Computed values

Compound  Space group  Case  Method  Result
zinc-blende GaP  F-43m  Cl on P's site, charge +2  r2SCAN  diagonal element of the isotropic on-site force-constant matrix of Cl 2.5 eV/Å²
α-Al2O3  R-3c, No. 167  O-site Cl, charge state +1  PBEsol  minimum principal value of the onsite force-constant tensor Φii of the chlorine atom 8.9 eV/Å²; on-site force constant of Cl along the intermediate principal axis 20.4 eV/Å²; Cl self-force constant along the stiffest principal axis 28.4 eV/Å²